Relaxed structures from a DFT study of interstitial O near the interface of SiO2 on 4H-SiC(11-20)

They can include metastable forms and reference structures, such as a clean host or a free molecule. Learned potentials proposed many of the starting structures, and made any amorphous part.

A periodic cell (C160H8O115Si212, charge -1, net moment 1 μB), relaxed in HSE06:
495
Lattice="10.6618 10.0772 0 -10.6618 10.0772 0 0.455 0.5969 26.1351" pbc="T T T"
C -2.556 12.184 0.544
C 8.105 12.196 0.544
C -4.242 9.513 0.638
C 6.419 9.52 0.616
Si -7.862 10.227 0.643
Si 2.799 10.229 0.629
C -7.847 12.149 0.62
C 2.826 12.153 0.591
Si 4.575 5.182 0.733
C -6.111 7.076 0.669
C 4.553 7.072 0.667
Si -4.318 7.617 0.685
Si 6.345 7.619 0.673
Si -2.543 10.281 0.737
Si 8.119 10.29 0.731
Si 4.57 15.265 0.735
C -0.611 17.299 0.75
Si 1.016 2.632 0.786
C 0.932 4.528 0.792
C -4.327 4.598 0.835
Si -0.74 5.351 0.807
C -0.61 7.219 0.754
C -9.583 9.513 0.766
C 1.078 9.512 0.756
Si 1.024 12.712 0.778
Si -4.329 12.799 0.788
Si 6.331 12.805 0.781
C 0.936 14.608 0.791
C -4.323 14.67 0.836
Si -0.738 15.43 0.8
Si 1.177 7.669 0.899
Si 1.175 17.747 0.905
Si -1.641 12.803 2.149
Si 0.125 0.17 2.236
Si -1.645 2.728 2.154
C 3.683 4.548 2.245
C -3.388 7.103 2.236
C 7.273 7.107 2.228
Si -1.613 7.768 2.247
C -6.987 9.613 2.207
C 3.673 9.615 2.196
C -1.644 9.654 2.243
C 9.014 9.658 2.24
Si -5.213 10.222 2.176
Si 0.128 10.246 2.232
Si 5.448 10.225 2.163
Si -6.968 12.741 2.203
Si 3.696 12.743 2.191
C 3.684 14.627 2.249
Si -1.614 17.848 2.242
C 0.112 2.053 2.273
C -1.636 4.619 2.283
Si -3.412 5.222 2.325
Si 1.911 5.159 2.298
Si -6.942 7.71 2.26
Si 3.72 7.711 2.253
C -5.204 12.11 2.269
C 0.119 12.13 2.267
C 5.46 12.113 2.263
C -1.633 14.696 2.277
Si 1.912 15.237 2.299
Si -3.41 15.301 2.32
C 1.985 7.03 2.379
C 1.986 17.107 2.383
C -4.305 9.614 3.732
C 6.355 9.616 3.724
Si 2.799 10.244 3.749
C -7.873 12.133 3.748
C 2.791 12.136 3.739
C -2.53 12.164 3.724
C 8.129 12.164 3.727
Si 1.009 2.678 3.803
C -4.315 4.57 3.821
C 1.014 4.56 3.822
Si -0.752 5.212 3.817
Si 4.577 5.199 3.779
C -6.047 7.097 3.779
C -0.745 7.113 3.791
C 4.614 7.098 3.771
Si -4.281 7.73 3.775
Si 1.036 7.718 3.83
Si 6.38 7.732 3.766
C -9.635 9.608 3.77
C 1.027 9.608 3.767
Si -7.863 10.242 3.757
Si -2.535 10.271 3.768
Si 8.125 10.272 3.766
Si -4.313 12.758 3.79
Si 1.011 12.756 3.799
Si 6.347 12.758 3.789
C -4.314 14.648 3.814
C 1.017 14.637 3.823
Si -0.749 15.29 3.812
Si 4.578 15.275 3.789
C -0.744 17.191 3.785
Si 1.037 17.796 3.831
Si 0.131 0.168 5.313
C 0.123 2.058 5.328
Si -1.649 2.693 5.298
C -1.646 4.58 5.335
C 3.684 4.572 5.301
Si -3.42 5.207 5.342
Si 1.911 5.202 5.341
C -3.407 7.103 5.314
C 1.922 7.098 5.348
C 7.256 7.105 5.303
Si -6.961 7.723 5.312
Si -1.638 7.733 5.324
Si 3.698 7.725 5.3
C -6.974 9.611 5.293
C -1.65 9.624 5.303
C 3.686 9.614 5.285
C 9.012 9.625 5.3
Si -5.2 10.243 5.289
Si 0.13 10.244 5.311
Si 5.461 10.245 5.283
C -5.203 12.135 5.316
C 0.124 12.135 5.325
C 5.459 12.137 5.315
Si -6.981 12.759 5.295
Si -1.648 12.77 5.295
Si 3.681 12.761 5.292
C -1.643 14.657 5.328
C 3.687 14.65 5.318
Si -3.418 15.285 5.331
Si 1.914 15.279 5.342
C 1.925 17.175 5.349
Si -1.637 17.811 5.316
Si 4.576 5.207 6.827
C -6.075 7.101 6.84
C 4.586 7.103 6.821
Si -4.302 7.728 6.846
Si 6.359 7.73 6.834
C -9.643 9.615 6.848
C -4.312 9.616 6.83
C 1.017 9.617 6.847
C 6.349 9.618 6.823
Si -7.866 10.244 6.837
Si -2.538 10.249 6.843
Si 2.793 10.248 6.828
Si 8.125 10.251 6.84
C -7.872 12.137 6.829
C -2.541 12.143 6.834
C 2.789 12.141 6.826
C 8.122 12.145 6.836
C -4.311 14.654 6.848
C -0.745 17.183 6.846
Si 1.014 2.686 6.866
C -4.311 4.576 6.866
C 1.018 4.575 6.868
Si -0.754 5.21 6.866
C -0.748 7.106 6.855
Si 1.027 7.727 6.872
Si -4.317 12.764 6.855
Si 1.013 12.763 6.863
Si 6.345 12.765 6.855
C 1.022 14.651 6.868
Si -0.75 15.287 6.858
Si 4.578 15.284 6.855
Si 1.03 17.805 6.869
C 3.682 4.573 8.339
C 0.123 2.067 8.403
Si -1.651 2.692 8.385
C -1.644 4.58 8.391
Si -3.418 5.209 8.397
Si 1.91 5.208 8.402
C -3.412 7.104 8.378
C 1.918 7.105 8.395
C 7.255 7.106 8.36
Si -6.967 7.725 8.374
Si -1.637 7.729 8.393
Si 3.692 7.732 8.35
C -6.98 9.613 8.37
C -1.653 9.618 8.377
C 3.679 9.621 8.358
C 9.013 9.621 8.372
Si -5.205 10.246 8.375
Si 0.123 10.247 8.391
Si 5.455 10.25 8.368
Si 10.789 10.252 8.389
C -5.209 12.14 8.388
C 0.118 12.141 8.4
C 5.452 12.143 8.386
Si -6.987 12.762 8.372
Si -1.656 12.767 8.383
Si 3.674 12.766 8.369
C -1.641 14.655 8.379
C 3.687 14.653 8.383
Si -3.414 15.288 8.372
Si 1.913 15.283 8.402
C 1.922 17.179 8.393
Si -1.636 17.809 8.378
Si 4.581 5.212 9.846
C -4.307 4.577 9.928
C 1.026 4.58 9.94
Si -0.745 5.209 9.927
C -6.074 7.095 9.893
C -0.74 7.105 9.921
C 4.593 7.109 9.851
Si -4.298 7.726 9.913
Si 1.034 7.727 9.941
Si 6.367 7.734 9.892
C -9.65 9.621 9.922
C -4.322 9.617 9.911
C 1.008 9.622 9.925
C 6.345 9.624 9.901
Si -7.875 10.247 9.912
Si -2.545 10.245 9.917
Si 2.779 10.258 9.897
Si 8.122 10.252 9.911
C -7.877 12.137 9.902
C -2.553 12.141 9.916
C 2.773 12.144 9.887
C 8.116 12.146 9.917
Si -4.327 12.769 9.935
Si 0.999 12.765 9.949
Si 6.34 12.767 9.932
C -4.303 14.659 9.889
C 1.021 14.652 9.932
Si -0.747 15.287 9.91
Si 4.578 15.28 9.924
C -0.735 17.182 9.903
Si 1.032 17.808 9.923
Si 1.012 2.694 9.954
C 3.702 4.575 11.343
C -3.384 7.1 11.434
C 7.298 7.114 11.406
Si -6.969 7.711 11.419
Si 3.703 7.762 11.37
C -6.993 9.598 11.441
C -1.661 9.62 11.449
C 3.668 9.637 11.415
C 9.01 9.626 11.439
Si -5.232 10.253 11.447
Si 5.439 10.262 11.438
Si -6.992 12.777 11.441
Si 3.653 12.754 11.425
C 3.677 14.636 11.449
C -1.633 14.653 11.432
Si -3.399 15.292 11.414
Si -1.605 17.817 11.439
C 0.111 2.076 11.506
Si -1.655 2.697 11.456
C -1.626 4.582 11.455
Si -3.405 5.204 11.461
Si 1.935 5.207 11.492
C 1.939 7.107 11.462
Si -1.609 7.728 11.469
Si 0.117 10.246 11.479
C -5.23 12.143 11.477
C 0.093 12.15 11.509
C 5.434 12.151 11.466
Si -1.681 12.764 11.461
Si 1.911 15.284 11.471
C 1.919 17.178 11.45
Si 0.12 20.339 11.466
Si 4.647 5.323 12.742
C 4.709 7.164 12.775
C -6.026 7.026 12.881
Si -4.295 7.735 12.935
Si 6.412 7.789 12.912
C -7.918 12.121 12.925
C 2.717 12.106 12.899
C -4.315 14.667 12.918
Si -0.691 5.219 12.986
C -0.709 7.105 13.012
C -4.365 9.62 12.966
C 0.997 9.601 13.008
C 6.326 9.665 12.966
Si -7.902 10.235 12.981
Si -2.593 10.232 12.976
Si 2.762 10.219 12.974
Si 8.094 10.244 12.972
C -2.619 12.131 12.989
C 8.082 12.135 12.978
Si 6.321 12.761 13.025
C 6.358 14.643 13
C 1.052 14.691 13.037
Si 4.58 15.229 12.989
Si -0.747 15.303 12.962
C -0.72 17.186 12.987
Si 1.061 17.819 13.002
C 0.992 19.697 13.002
Si 1.022 2.729 13.066
C 1.094 4.596 13.065
Si 1.093 7.704 13.052
Si -4.392 12.782 13.053
Si 0.998 12.792 13.06
O 3.685 5.153 13.981
Si 3.854 7.621 14.34
Si -1.697 2.742 14.428
Si -6.815 7.663 14.383
Si 3.555 12.663 14.419
Si -1.716 12.804 14.433
Si -3.493 15.359 14.442
C -1.664 4.617 14.464
Si -3.4 5.303 14.469
C 7.236 7.148 14.482
C -3.43 7.162 14.478
Si -1.672 7.71 14.517
C -6.952 9.5 14.463
C 3.721 9.495 14.451
C -1.69 9.564 14.453
C 8.982 9.551 14.452
Si 0.03 10.204 14.508
Si 10.693 10.219 14.508
C -1.697 14.685 14.463
C 2.061 17.269 14.515
Si -1.665 17.769 14.508
C 0.045 2.042 14.593
C 2.083 7.163 14.562
Si -5.225 10.203 14.553
Si 5.438 10.212 14.557
C -5.341 12.099 14.632
C 0.037 12.111 14.592
C 5.343 12.115 14.551
Si -7.239 12.365 14.63
C 3.702 14.569 14.572
Si 1.963 15.394 14.58
Si 2.106 5.158 14.713
H 8.481 9.931 15.35
H -2.181 9.942 15.357
H 2.859 12.159 15.618
O -4.529 14.979 15.627
C 3.064 3.761 15.693
O -5.919 7.244 15.72
O 4.75 7.28 15.701
O 3.051 9.504 15.748
O -4.253 5.012 15.834
O 0.832 5.178 15.8
O -7.597 9.441 15.783
O -4.48 9.452 15.813
O 6.202 9.469 15.815
O 5.455 12.769 15.846
O 0.914 15.125 15.791
O -0.985 16.996 15.833
Si -0.733 5.359 15.911
O -1.094 6.959 15.886
Si 6.272 7.821 15.948
Si 1.805 8.402 15.93
O 0.557 9.447 15.853
O 8.423 12.415 15.941
Si -0.694 15.386 15.884
Si 1.778 18.469 15.94
O 0.559 19.53 15.852
O 0.296 2.453 15.983
Si -4.389 7.811 15.957
O -2.228 12.41 15.956
O 0.307 12.505 15.986
O -5.092 12.587 15.978
Si 4.972 14.356 15.964
Si -5.792 14.095 16.181
H 2.574 3.393 16.599
Si -1.024 2.839 16.92
Si -1.008 12.886 16.931
O -1.155 4.446 17.206
O -1.093 14.506 17.198
O 1.663 17.669 17.331
O -3.769 7.509 17.435
O 6.936 7.471 17.403
O 1.713 7.653 17.355
O 4.358 14.673 17.413
O 4.71 4.631 17.656
O -1.008 2.1 18.323
O -1.044 12.173 18.347
Si 1.746 7.8 18.946
Si -3.527 8.14 18.917
Si 7.193 8.057 18.904
Si 1.745 17.841 18.927
O 8.626 8.828 18.968
O -2.073 8.868 18.995
Si 4.563 14.348 18.969
O -7.342 8.025 19.196
O 5.891 8.979 19.182
O -4.821 9.092 19.171
Si -5.977 14.34 19.187
O 3.313 8.043 19.282
O 3.947 12.915 19.29
O 6.129 14.337 19.336
O 0.643 18.952 19.348
O 0.624 8.902 19.35
O -6.432 12.819 19.393
O 3.817 10.449 19.601
O -7.036 10.407 19.688
O -4.464 14.487 19.677
O 1.416 6.478 19.831
O 1.433 16.516 19.815
Si -1.334 2.11 19.895
Si -6.276 9.022 19.866
Si 4.442 9.015 19.878
Si -1.326 12.195 19.929
O 3.808 15.423 19.885
O 3.704 5.213 20.012
Si -0.826 9.201 19.998
Si -0.811 19.266 19.983
O 7.276 7.009 20.133
O -3.508 7.09 20.142
Si 3.33 11.803 20.246
O 7.782 12.51 20.19
O 1.81 2.158 20.258
Si -7.295 11.837 20.304
O 1.732 11.987 20.282
O -2.851 12.534 20.297
O -0.948 10.735 20.447
O 9.728 10.73 20.407
Si 6.885 13.761 20.645
O -0.481 3.193 20.726
O -0.432 13.28 20.716
Si 2.437 5.73 20.847
Si 2.508 15.762 20.773
Si -3.689 13.77 20.883
Si 0.995 3.042 21.333
O -2.93 4.876 21.306
Si 1.039 13.027 21.306
O -0.919 8.414 21.398
O -6.084 8.63 21.42
O 4.614 8.684 21.449
O 1.826 14.431 21.362
O -0.915 18.506 21.398
O 1.64 4.505 21.518
O -2.821 14.953 21.535
Si -3.493 6.358 21.581
Si -3.448 16.438 21.614
O 3.752 11.85 21.802
O 5.819 13.331 21.758
O -6.894 11.853 21.862
O 3.025 6.661 22.039
O -4.75 13.297 21.975
O 3.027 16.663 22.02
O 5.676 6.386 22.144
O -4.996 6.365 22.191
Si -6.257 7.357 22.396
Si 4.429 7.389 22.397
O -2.541 7.003 22.716
Si 5.016 12.297 22.677
O 1.02 2.319 22.795
Si -1.654 8.344 22.823
Si -5.633 12.232 22.77
O 1.032 12.388 22.802
O -2.567 17.159 22.756
Si -1.652 18.477 22.824
O 5.925 11.027 23.016
O 8.036 9.639 23.139
O -4.756 10.928 23.053
O -2.64 9.57 23.159
O -6.276 7.884 23.919
O 4.43 7.884 23.931
Si 7.215 10.766 23.947
O -0.522 8.265 23.984
Si -3.444 10.708 23.969
O -2.586 12.087 23.97
O 8.096 12.125 23.967
O 4.528 12.993 24.038
O -0.512 18.381 23.976
O -0.605 3.782 24.08
O -6.143 12.89 24.136
O -0.624 13.829 24.071
Si 0.871 3.136 24.181
Si 0.862 13.21 24.179
O 2.24 4.013 24.373
O 2.22 14.106 24.365
O -3.058 4.567 24.463
O -3.063 14.623 24.476
Si -1.999 3.32 24.783
Si -2.015 13.366 24.78
Si 3.639 13.745 25.135
Si 3.637 3.647 25.171
Si -6.704 8.347 25.393
Si 3.967 8.345 25.393
Si -0.361 8.969 25.422
O -4.17 10.451 25.422
O 6.496 10.475 25.398
Si -0.353 19.061 25.424
Si -2.891 5.793 25.535
O -3.21 7.412 25.49
O 7.454 7.403 25.489
O -6.792 9.983 25.504
O 3.875 9.982 25.495
O -1.519 10.099 25.549
O 9.155 10.115 25.549
Si -2.885 15.861 25.534
O 0.769 2.449 25.648
O 4.331 5.073 25.552
O 0.96 9.949 25.551
O 0.77 12.526 25.647
O 4.32 15.168 25.551
O 0.972 20.032 25.558
O -1.284 5.644 25.71
O 2.477 7.744 25.716
H 6.018 12.97 25.747
O -1.276 15.719 25.698
O 2.472 17.82 25.723
H -4.639 12.958 25.757
H 1.909 5.521 26.054
H 1.916 15.604 26.056

A periodic cell (C160H8O115Si212, charge -2), relaxed in HSE06:
495
Lattice="10.6618 10.0772 0 -10.6618 10.0772 0 0.455 0.5969 26.1351" pbc="T T T"
C -2.556 12.185 0.544
C 8.105 12.196 0.543
C -4.242 9.513 0.639
C 6.418 9.521 0.615
Si -7.861 10.227 0.641
Si 2.799 10.228 0.629
C -7.845 12.149 0.616
C 2.825 12.153 0.59
Si 4.575 5.184 0.735
C -6.111 7.075 0.667
C 4.553 7.073 0.666
Si -4.318 7.618 0.685
Si 6.345 7.62 0.674
Si -2.543 10.281 0.739
Si 8.119 10.29 0.731
Si 4.571 15.264 0.735
C -0.611 17.299 0.749
Si 1.017 2.632 0.785
C 0.933 4.528 0.791
C -4.327 4.598 0.835
Si -0.74 5.35 0.808
C -0.61 7.218 0.754
C -9.583 9.513 0.764
C 1.077 9.512 0.755
Si 1.023 12.712 0.777
Si -4.329 12.801 0.788
Si 6.331 12.805 0.781
C 0.935 14.608 0.789
C -4.323 14.671 0.836
Si -0.738 15.43 0.801
Si 1.177 7.669 0.901
Si 1.174 17.747 0.906
Si -1.641 12.804 2.15
Si 0.125 0.17 2.236
Si -1.644 2.728 2.155
C 3.684 4.548 2.245
C -3.388 7.103 2.234
C 7.273 7.107 2.226
Si -1.612 7.768 2.249
C -6.987 9.613 2.204
C 3.673 9.615 2.195
C -1.643 9.654 2.242
C 9.015 9.658 2.238
Si -5.213 10.223 2.177
Si 0.128 10.246 2.233
Si 5.448 10.224 2.164
Si -6.967 12.742 2.202
Si 3.696 12.743 2.191
C 3.684 14.627 2.247
Si -1.614 17.848 2.243
C 0.113 2.053 2.271
C -1.635 4.618 2.283
Si -3.411 5.222 2.326
Si 1.912 5.159 2.299
Si -6.942 7.71 2.259
Si 3.72 7.711 2.254
C -5.203 12.111 2.268
C 0.119 12.13 2.265
C 5.46 12.113 2.261
C -1.633 14.696 2.276
Si 1.912 15.237 2.299
Si -3.41 15.301 2.322
C 1.985 7.03 2.379
C 1.986 17.107 2.381
C -4.304 9.614 3.731
C 6.355 9.616 3.722
Si 2.8 10.244 3.749
C -7.872 12.133 3.743
C 2.792 12.135 3.737
C -2.53 12.163 3.722
C 8.129 12.164 3.725
Si 1.01 2.678 3.803
C -4.314 4.57 3.82
C 1.015 4.559 3.822
Si -0.751 5.212 3.819
Si 4.577 5.199 3.782
C -6.047 7.097 3.777
C -0.744 7.113 3.79
C 4.614 7.099 3.769
Si -4.28 7.73 3.776
Si 1.037 7.718 3.832
Si 6.38 7.732 3.768
C -9.634 9.608 3.768
C 1.028 9.608 3.765
Si -7.862 10.242 3.756
Si -2.535 10.271 3.769
Si 8.125 10.272 3.767
Si -4.313 12.758 3.791
Si 1.011 12.755 3.799
Si 6.348 12.757 3.789
C -4.313 14.648 3.814
C 1.017 14.637 3.821
Si -0.749 15.29 3.813
Si 4.578 15.275 3.789
C -0.743 17.191 3.783
Si 1.037 17.796 3.831
Si 0.131 0.168 5.314
C 0.124 2.057 5.326
Si -1.648 2.692 5.299
C -1.645 4.579 5.334
C 3.685 4.572 5.302
Si -3.419 5.207 5.344
Si 1.912 5.202 5.345
C -3.406 7.103 5.311
C 1.922 7.098 5.348
C 7.257 7.104 5.301
Si -6.96 7.722 5.312
Si -1.636 7.732 5.325
Si 3.699 7.724 5.302
C -6.973 9.61 5.29
C -1.649 9.624 5.3
C 3.686 9.614 5.282
C 9.013 9.624 5.298
Si -5.199 10.244 5.291
Si 0.131 10.244 5.313
Si 5.461 10.244 5.284
C -5.202 12.135 5.314
C 0.125 12.134 5.322
C 5.459 12.136 5.312
Si -6.98 12.76 5.293
Si -1.647 12.77 5.296
Si 3.682 12.76 5.292
C 3.687 14.65 5.315
C -1.643 14.657 5.327
Si -3.419 15.285 5.335
Si 1.914 15.279 5.343
C 1.926 17.175 5.347
Si -1.637 17.811 5.318
Si 4.576 5.207 6.836
C -6.073 7.099 6.836
C 4.586 7.102 6.817
Si -4.301 7.728 6.847
Si 6.359 7.728 6.837
C -9.642 9.615 6.846
C -4.311 9.615 6.827
C 1.018 9.615 6.845
C 6.35 9.617 6.82
Si -7.865 10.245 6.837
Si -2.537 10.25 6.844
Si 2.794 10.246 6.83
Si 8.125 10.25 6.841
C -7.871 12.137 6.82
C -2.54 12.143 6.83
C 2.79 12.14 6.822
C 8.122 12.143 6.833
C -4.31 14.654 6.85
C -0.743 17.183 6.843
Si 1.015 2.686 6.868
C -4.31 4.575 6.863
C 1.019 4.574 6.87
Si -0.753 5.209 6.869
C -0.748 7.105 6.853
Si 1.028 7.726 6.877
Si -4.317 12.765 6.858
Si 1.014 12.762 6.863
Si 6.346 12.763 6.856
C 1.023 14.651 6.865
Si -0.751 15.287 6.86
Si 4.58 15.282 6.855
Si 1.031 17.805 6.87
C 3.686 4.574 8.345
C 0.122 2.066 8.402
Si -1.651 2.691 8.386
C -1.646 4.579 8.39
Si -3.418 5.208 8.399
Si 1.914 5.207 8.411
C -3.412 7.102 8.375
C 1.917 7.104 8.398
C 7.256 7.106 8.358
Si -6.965 7.724 8.372
Si -1.637 7.728 8.394
Si 3.693 7.73 8.353
C -6.977 9.61 8.366
C -1.652 9.618 8.374
C 3.679 9.619 8.353
C 9.014 9.62 8.37
Si -5.204 10.248 8.377
Si 0.124 10.246 8.392
Si 5.455 10.246 8.37
Si 10.79 10.252 8.392
C -5.207 12.141 8.387
C 0.12 12.141 8.394
C 5.454 12.141 8.382
Si -6.985 12.765 8.364
Si -1.654 12.768 8.382
Si 3.677 12.763 8.369
C -1.641 14.656 8.377
C 3.69 14.651 8.38
Si -3.418 15.288 8.382
Si 1.917 15.283 8.401
C 1.924 17.179 8.389
Si -1.636 17.807 8.38
C 4.593 7.11 9.84
C -4.306 4.573 9.927
C 1.02 4.58 9.944
Si -0.746 5.208 9.929
Si 4.574 5.224 9.877
C -6.075 7.092 9.889
C -0.742 7.103 9.918
Si -4.301 7.727 9.912
Si 6.365 7.731 9.898
C -9.648 9.621 9.922
C -4.322 9.616 9.907
C 1.007 9.621 9.923
C 6.346 9.622 9.897
Si -7.873 10.247 9.909
Si -2.545 10.248 9.916
Si 2.783 10.248 9.902
Si 8.121 10.249 9.912
C -7.878 12.131 9.872
C -2.55 12.143 9.909
C 2.778 12.139 9.882
C 8.117 12.144 9.915
Si -4.327 12.775 9.942
Si 1.007 12.765 9.944
Si 6.34 12.762 9.934
C -4.307 14.663 9.899
C 1.029 14.652 9.926
Si -0.741 15.287 9.91
Si 4.579 15.277 9.924
C -0.728 17.182 9.898
Si 1.034 17.809 9.923
Si 1.015 2.694 9.957
Si 1.036 7.726 9.951
C 3.665 4.579 11.343
C -3.391 7.098 11.43
C 7.312 7.119 11.398
Si -6.968 7.712 11.418
Si 3.724 7.728 11.394
C -6.99 9.595 11.438
C -1.662 9.617 11.442
C 3.668 9.62 11.411
C 9.015 9.627 11.435
Si 5.434 10.247 11.441
Si -5.23 10.259 11.447
Si 3.655 12.745 11.426
Si -7.005 12.78 11.414
C 3.68 14.631 11.447
C -1.623 14.655 11.423
Si -3.394 15.305 11.425
C 1.92 17.177 11.449
Si -1.603 17.817 11.437
C 0.114 2.08 11.512
Si -1.653 2.694 11.458
C -1.626 4.579 11.457
Si -3.405 5.201 11.463
Si 1.927 5.218 11.499
C 1.928 7.113 11.475
Si -1.618 7.728 11.463
Si 0.116 10.252 11.477
C -5.227 12.147 11.479
C 5.435 12.142 11.462
C 0.105 12.155 11.493
Si -1.665 12.769 11.45
Si 1.915 15.283 11.47
Si 0.123 20.341 11.47
C 4.737 7.102 12.74
Si 4.593 5.078 12.892
C -6.027 7.026 12.881
Si -4.297 7.738 12.935
Si 6.39 7.761 12.906
C -7.94 12.076 12.874
C 2.718 12.094 12.895
C -4.25 14.666 12.925
Si -0.691 5.223 12.988
C -0.732 7.106 13.001
C -4.367 9.622 12.966
C 0.983 9.618 13.007
C 6.326 9.651 12.959
Si -7.899 10.233 12.98
Si -2.589 10.233 12.973
Si 2.769 10.191 12.978
Si 8.084 10.234 12.967
C -2.581 12.124 12.965
C 8.08 12.129 12.975
Si 6.317 12.748 13.025
C 6.357 14.636 13.001
C 1.057 14.693 13.036
Si 4.581 15.226 12.99
Si -0.747 15.302 12.959
C -0.722 17.184 12.987
Si 1.056 17.817 13.001
C 0.991 19.69 13.003
Si 1.035 2.727 13.083
C 1.101 4.607 13.088
Si 1.062 7.727 13.06
Si -4.345 12.796 13.056
Si 1.004 12.791 13.052
Si -6.838 12.991 14.024
O 3.636 5.646 14.143
Si 3.814 7.464 14.315
Si -1.699 2.735 14.424
Si -6.818 7.672 14.378
C 3.717 9.434 14.436
C 8.974 9.546 14.446
Si 3.551 12.653 14.413
Si -1.709 12.809 14.42
C -1.661 4.613 14.468
Si -3.401 5.299 14.47
C 7.229 7.143 14.492
C -3.436 7.158 14.48
Si -1.676 7.707 14.514
C -6.957 9.507 14.461
C -1.689 9.562 14.455
Si 0.025 10.225 14.514
Si 5.417 10.18 14.542
Si 10.679 10.213 14.503
C 5.333 12.097 14.544
C -1.685 14.687 14.468
Si -3.486 15.357 14.452
C 2.061 17.276 14.517
Si -1.677 17.763 14.508
C 0.043 2.036 14.595
C 1.951 7.235 14.602
Si -5.232 10.213 14.556
C -5.26 12.071 14.621
C 0.038 12.126 14.582
C 3.702 14.565 14.569
Si 1.967 15.396 14.58
Si 2.047 5.229 14.764
H 8.467 9.926 15.34
H -2.191 9.94 15.352
C 3.112 3.756 15.503
H 2.851 12.167 15.617
O -4.531 14.96 15.637
O -5.933 7.253 15.724
O 4.732 7.303 15.734
O 3.047 9.524 15.726
O -4.257 5.007 15.834
O -4.487 9.447 15.815
O -7.634 9.498 15.761
O 6.208 9.478 15.809
O 5.456 12.757 15.84
O 0.926 15.134 15.8
O -0.979 16.998 15.832
O 0.826 5.137 15.887
Si -0.746 5.35 15.929
O -1.098 6.95 15.885
Si 6.248 7.829 15.944
Si 1.777 8.47 15.934
O 0.547 9.547 15.9
O -2.223 12.411 15.947
O 8.416 12.403 15.934
Si -0.684 15.388 15.882
Si 1.772 18.489 15.931
O 0.537 19.531 15.857
O 0.289 2.438 15.991
Si -4.398 7.812 15.955
O 0.313 12.525 15.975
O -5.12 12.558 15.981
Si 4.971 14.342 15.956
H 2.628 3.08 16.216
Si -5.802 14.066 16.17
Si -1.037 2.826 16.917
Si -1.003 12.893 16.918
O -1.194 4.43 17.214
O -1.087 14.51 17.2
O 1.674 17.69 17.327
O -3.782 7.51 17.439
O 6.929 7.484 17.405
O 1.696 7.711 17.364
O 4.357 14.661 17.408
O 4.631 4.573 17.646
O -1.024 2.085 18.322
O -1.036 12.174 18.336
Si 1.74 7.822 18.95
Si -3.534 8.145 18.915
Si 7.188 8.07 18.897
Si 1.748 17.845 18.922
O 8.625 8.839 18.971
O -2.077 8.867 18.999
Si 4.562 14.341 18.962
O -7.338 8.015 19.204
O 5.89 8.995 19.192
O -4.826 9.103 19.177
Si -6.002 14.321 19.183
O 3.313 8.03 19.299
O 3.949 12.909 19.293
O 6.127 14.332 19.335
O 0.627 8.927 19.381
O -6.392 12.787 19.43
O 0.644 18.953 19.354
O 3.794 10.442 19.602
O -7.068 10.394 19.711
O -4.487 14.518 19.66
O 1.401 6.492 19.827
O 1.432 16.515 19.805
Si -1.341 2.105 19.893
Si -6.28 9.021 19.872
Si 4.437 9.017 19.879
Si -1.336 12.206 19.911
O 3.804 15.415 19.879
O 3.665 5.177 20.012
Si -0.835 9.214 20.002
Si -0.811 19.268 19.984
O 7.274 7.025 20.132
O -3.52 7.097 20.144
Si 3.322 11.801 20.246
O 7.776 12.503 20.199
O 1.82 2.192 20.259
Si -7.297 11.831 20.323
O 1.725 11.992 20.283
O -2.864 12.558 20.26
O -0.977 10.747 20.449
O 9.733 10.731 20.416
Si 6.881 13.759 20.643
O -0.49 3.195 20.718
O -0.443 13.284 20.713
Si 2.414 5.737 20.842
Si 2.505 15.762 20.764
Si -3.707 13.785 20.855
Si 0.984 3.059 21.332
O -2.933 4.877 21.301
Si 1.028 13.032 21.301
O -0.929 8.425 21.403
O -6.078 8.627 21.425
O 1.817 14.436 21.358
O -0.916 18.505 21.398
O 1.601 4.532 21.532
O 4.612 8.694 21.454
O -2.837 14.958 21.522
Si -3.498 6.358 21.578
Si -3.456 16.446 21.606
O 3.749 11.847 21.801
O 5.815 13.335 21.76
O -6.908 11.839 21.884
O -4.763 13.294 21.947
O 3.02 6.666 22.029
O 3.024 16.662 22.012
O 5.669 6.39 22.14
O -4.999 6.358 22.194
Si -6.259 7.353 22.395
Si 4.423 7.394 22.392
O -2.545 7.001 22.715
Si 5.013 12.297 22.675
O 1.014 2.327 22.79
Si -1.661 8.344 22.826
Si -5.633 12.237 22.766
O 1.026 12.395 22.799
O -2.572 17.159 22.753
Si -1.655 18.476 22.823
O 5.925 11.029 23.015
O 8.035 9.639 23.138
O -4.753 10.937 23.054
O -2.648 9.568 23.166
O -6.281 7.879 23.919
O 4.423 7.882 23.929
Si 7.215 10.767 23.946
O -0.527 8.264 23.986
Si -3.444 10.713 23.972
O -2.582 12.089 23.97
O 8.097 12.126 23.966
O 4.526 12.99 24.037
O -0.516 18.38 23.976
O -0.605 3.786 24.082
O -6.13 12.906 24.132
O -0.624 13.835 24.072
Si 0.872 3.14 24.178
Si 0.861 13.215 24.177
O 2.243 4.013 24.369
O 2.221 14.107 24.363
O -3.058 4.567 24.463
O -3.064 14.625 24.475
Si -1.999 3.32 24.784
Si -2.015 13.369 24.782
Si 3.638 13.745 25.135
Si 3.64 3.65 25.17
Si -6.705 8.345 25.393
Si 3.965 8.344 25.393
Si -0.363 8.969 25.424
O -4.171 10.457 25.424
O 6.496 10.476 25.397
Si -0.354 19.06 25.424
Si -2.891 5.794 25.535
O -3.211 7.412 25.489
O 7.452 7.404 25.487
O -6.793 9.981 25.501
O 3.873 9.982 25.494
O -1.52 10.099 25.549
O 9.155 10.115 25.548
O 4.322 15.167 25.55
Si -2.887 15.862 25.534
O 0.771 2.45 25.644
O 4.329 5.077 25.553
O 0.958 9.949 25.551
O 0.771 12.527 25.643
O 0.971 20.032 25.556
O -1.284 5.645 25.71
O 2.475 7.744 25.716
H 6.019 12.972 25.745
O -1.277 15.721 25.698
O 2.47 17.82 25.722
H -4.638 12.962 25.756
H 1.91 5.522 26.053
H 1.914 15.604 26.054
